{"compound": "amorphous Ta2O5 network", "system": "reaction Ta-O + CH3OH → Ta-OCH3 + H-O of one molecule with one Ta-O bond, attack on Ta bonded to 6 O, cleaving one typical 2.03 Å bond to O that links 3 Ta, at 130° and 135° to that bond", "method": "PBE0-D3(BJ) on r²SCAN+rVV10 geometries", "remark": "not checked against measurements; a learned potential made the glass; other bonds change too; the search is unsure in glasses with a metal", "pre-reactive complex energy relative to the separated reactants (free molecule and empty glass) [eV]": 0.37}
{"compound": "amorphous Si4O5N2 network", "system": "reaction Si-N + HCl → Si-Cl + H-N of one molecule with one Si-N bond, a single 1.73 Å bond taken as typical, Si under attack has 2 Si–O and 2 Si–N bonds, leaving N bridges 3 Si with angles of 107° and 129° to the attacked bond", "method": "rev-vdW-DF2 on r²SCAN+rVV10 geometries", "remark": "not checked against measurements; a learned potential made the glass", "pre-reactive complex energy relative to the separated reactants (free molecule and empty glass) [eV]": -0.44}